transition-state theory on rev-vdW-DF2//r²SCAN+rVV10 predicts that the reaction MoO2Cl2 → MoO2Cl* + Cl* at a full inhibitor layer of aniline (bound by aniline → C6H6N* + ½ H2; 2.0 per nm²), less one molecule per cell, on bare W(110) slab (surface cell area 1.48 nm², p = 10 Pa) (remark: not checked against measurements; an unconfirmed saddle; the product can fall back, so it assumes a further step that takes 1 s; with estimated vibrations) has a log10(net TOF / s⁻¹) at 250 °C, without competing reactions of 3.8, a log10(net TOF / s⁻¹) at 400 °C, without competing reactions of 3.1 and a log10(net TOF / s⁻¹) at 550 °C, without competing reactions of 2.5.
transition-state theory on ωB97M-V//r²SCAN+rVV10 gives the reaction PCl3 → PCl2* + Cl* (opening one of the surface's Si-O bonds) on a-SiO2 in the dried state (surface concentration of free OH: 1.4/nm²) with Si sites that are strained and exposed (surface cell area 1.45 nm², p = 10 Pa) (remark: r2SCAN+rVV10 missed its lab check on sticking probabilities; one patch of a glass that a learned potential made; the product can fall back, so it assumes a further step that takes 1 s; the slab has a lower form) a log10(net TOF / s⁻¹) at 150 °C, without competing reactions of -1.3, a log10(net TOF / s⁻¹) at 250 °C, without competing reactions of -1.2, a log10(net TOF / s⁻¹) at 350 °C, without competing reactions of -1.3 and a log10(net TOF / s⁻¹) at 450 °C, without competing reactions of -2.6.